Calculated properties

Calculations on the reaction H2* → 2 H* on Al-terminated θ-CuAl2(001) precovered with 8.2 CH3 per nm² (cell cross-section 1.46 nm^2) with harmonic transition-state theory on rev-vdW-DF2 (remark: this method missed its lab check on clean surfaces' barriers; the surface itself rearranges) yield a 200 °C forward rate constant, log10(k/s⁻¹) of 1.0, a 300 °C forward rate constant, log10(k/s⁻¹) of 2.5, a 400 °C forward rate constant, log10(k/s⁻¹) of 3.5, a log10 of the backward rate constant in site⁻¹ s⁻¹ at 300 °C and unit coverages of 2.9 and a common logarithm of the reaction probability per surface collision from the gas phase at 300 °C, layer blocking not included of -9.2. With LAK on r2SCAN geometries, we obtain for an O atom (bonded to 2 In and 1 Zn at 2.06 to 2.12 Å) in amorphous In-Ga-Zn oxide (In:Ga:Zn = 2:1:1) (defect-free, quenched sample 6) (remark: such values missed their lab check; a learned potential made the glass) an electric quadrupole coupling constant C_Q of the O-17 nucleus of -2.55 MHz. Calculations on an AbA BcB CaC van der Waals homostructure of 3 MoS2 layers (anions in capital letters, lowest plane first, electric field D/ε0 applied along the stacking axis, positive bottom to top, atoms not allowed to move) with HSE06 on r2SCAN+rVV10 geometries (remark: not checked against measurements) yield a slope of the potential step versus applied field (out-of-plane electronic polarizability per unit area divided by ε_0) of 15.21 Å. Calculations on the reaction MoCl5 → MoCl4* + Cl* at a full inhibitor layer of acetylacetone (enol) (bound by Hacac → C5H7O2* + ½ H2; 3.4 per nm²), less one molecule per cell, on TiN (100), bare (simulation cell cross-section 1.78 nm²) with optB88-vdW//r2SCAN+rVV10 (remark: not checked against measurements) yield a ΔE_r for forming the adsorbed products from the non-interacting reactants of -4.74 eV. Calculations on a Zn atom (bonded to 5 O at 1.93 to 2.44 Å) in amorphous indium gallium zinc oxide with an atomic ratio of In:Ga:Zn = 3:1:2 (pristine, quenched model 3) with LAK on r2SCAN geometries (remark: such values missed their lab check; a learned potential made the glass) yield a ⁶⁷Zn quadrupolar coupling constant C_Q of -21.6 MHz. Calculations on gaseous ReF⁺ (sextet, cation of: rhenium monofluoride) with ωB97X-D3(BJ) yield an E_ZPE of 0.046 eV and a vibrational frequency (harmonic) of 750 cm⁻¹. Calculations on the gas-phase reaction WOF4(OMe2) → WOF4 + Me2O with a collision-limit estimate on ωB97M-V//PBE0-D3(BJ) (remark: not checked against measurements) yield an upper limit of log10 k∞ (k∞ in s⁻¹) at 200 °C of 8.0, an upper limit of log10 k∞ (k∞ in s⁻¹) at 300 °C of 9.7 and an upper limit of log10 k∞ (k∞ in s⁻¹) at 400 °C of 10.9. Calculations on a Ga atom (bonded to 4 O; 2.39 Å from the defect) at interstitial H (charge +1; as a hydroxyl; nearest metals Ga at 2.4 Å, Zn at 2.5 Å, Zn at 2.8 Å, Zn at 2.9 Å and Zn at 2.9 Å) in amorphous In-Ga-Zn oxide (In:Ga:Zn = 1:3:2) with r²SCAN (remark: such values missed their lab check; a learned potential made the glass) yield a nuclear quadrupole coupling constant C_Q of ⁷¹Ga of 9.0 MHz and an electric field gradient asymmetry parameter of 0.49. With PBEsol ΔSCF on r2SCAN+rVV10 geometries, we obtain for a surface O atom (bonded to H and Hf, and to Si of the adsorbate; 0.2 Å above the adsorbate-free surface's top heavy atom) beside intact adsorbed Si(nPr)Cl3 on hydroxylated monoclinic HfO2 (-111) facet with 2.3 terminal OH and 2.3 μ-OH groups per nm² (surface coverage 0.76 nm⁻²) (remark: its lab check passed, but had no case like this; at best metastable, as a reacted form is lower) an O 1s binding energy (referenced to the vacuum level of the adsorbate-free surface, calibrated to one measured line) of 538.06 eV and a ΔBE(O 1s) vs. the substrate peak of 2.71 eV. With r²SCAN, we obtain for an N vacancy near the interface of Si3N4 on the polar faces of Al0.25Ga0.75N (1.4 Å into the Al0.25Ga0.75N from interface 1, the metal face, (0001), of Al0.25Ga0.75N against Si3N4, total charge +1, reaction: the N vacancy + H2 → 2 H on its cations) (remark: one path at one site in one model; the start was held apart, and is no minimum; a doubtful saddle; no saddle lies above both ends; only H's modes are counted; not checked against measurements) a zero-point vibrational energy (ZPVE) correction to the forward barrier height, with H of 0.000 eV, a forward-barrier shift from zero-point motion with deuterium of 0.000 eV, a change in reverse barrier height due to zero-point energy, H case of 0.059 eV, a zero-point energy correction to the reverse barrier for deuterium of 0.042 eV, a reaction ZPE change, products minus reactants, with ¹H of -0.059 eV and a ΔZPE of reaction for D of -0.042 eV. With DD-r2SCAN, we obtain for a carbon–oxygen defect pair (C_Al–O_i) in alpha-Al2O3 (R-3c, #167) (ground-state structure at each charge state q) (remark: not checked against measurements) a transition level (-/3-) above E_v of 6.59 eV, a ∂(ε(-1/-3) − E_VBM)/∂P of 24 meV/GPa and a pressure coefficient of the (-1/-3) transition level relative to the conduction band, as depth below the CBM of 26 meV/GPa. With HISS, we obtain for a near-interface Si vacancy in SiO2/Si0.75Ge0.25(001) with the Si0.75Ge0.25 strained to match Si (depth in Si0.75Ge0.25 = 8.9 Å relative to interface 2, first-shell neighbours 1×Ge, 3×Si) (remark: one site in one model; one charge is only metastable; not converged with the cell's size; the same calculation in HSE06 missed its lab check) a +2/+1 CTL relative to the Si0.75Ge0.25 VBM of -0.23 eV. Calculations on a ferroelectric Pca2_1 ZrO2(001) film sandwiched between N-terminated VN(111) electrodes under short-circuit conditions (8 cation layers, rock-salt VN strained to match the film, abrupt interfaces, single domain, polarization referenced to cubic fluorite) with RPBE on r2SCAN+rVV10 geometries (remark: not checked against measurements; the electrode is strained by up to 5.0%; an electrode reconstructed) yield an internal electric field along the film normal (positive along the polarization) of 2.7 MV/cm. With r²SCAN, we obtain for a free-standing 0.43 nm thick (0001) film of Ru (P63/mmc) (2 atomic layers, 300 K, current along [1-100]) (remark: not checked against measurements) a ballistic conductance per unit width G/W of 8.69 G₀/nm, a Sharvin conductance per unit area of 1.58 ×10¹⁵ S/m², a ballistic conductance per unit area relative to bulk of 1.12 and a bulk-normalized conductivity (CRTA, same τ as bulk) of 0.796. Calculations on the reaction TiCpCl3* + Al* → TiCpCl2* + AlCl* on Al-terminated γ-TiAl(110) with rev-vdW-DF2 (remark: this method missed its lab check) yield an activation energy E_a (reference: reactants adsorbed separately) of 0.22 eV. Calculations on a free-standing (110) nanofilm (thickness 0.27 nm) of cubic Rh (Fm-3m, #225) (number of atomic layers N = 2) with PBEsol + non-self-consistent spin-orbit coupling on rescaled r2SCAN geometries yield a N(E_F) of 1.28 states/(eV atom).